Calculated properties

crystal & space group & system & functional & single-axis r.m.s. atomic displacement √⟨u²⟩ of Sr at T = 298 K (r2SCAN meta-GGA) [Å] \\
\hline
monoclinic SrMo2O4(PO4)2 & No. 14 & element: Sr & r2SCAN, harmonic & 0.125 \\